First-principles data

crystal & space group & system & method & remark & principal ⁵⁵Mn hyperfine value (smallest in size) [MHz] & principal ⁵⁵Mn hyperfine value (middle in size) [MHz] & principal ⁵⁵Mn hyperfine value (largest in size) [MHz] & core-polarization part of the isotropic ⁵⁵Mn hyperfine coupling [MHz] \\
\hline
hexagonal La₂O₃ & P3̄m1 & manganese at the lanthanum position (MnLa), charge +1, spin 3/2, about Cs symmetry, nucleus: Mn with 4 O at 1.76 to 1.83 Å, part of the defect and with the most spin & HSE06 & transition-metal guests' couplings missed their lab check; this charge is never the stable one; the orbital term is left out, and may be large & -94.9 & -108 & -131 & -230 \\
cubic diamond (carbon) & - & substitutional Mn atom, charge 0, spin 1/2, about D2d symmetry, nucleus: Mn with 12 C at 1.76 to 2.57 Å, part of the defect and with the most spin & HSE06 & transition-metal guests' couplings missed their lab check; the orbital term is left out, and may be large & -161 & -161 & 242 & -260 \\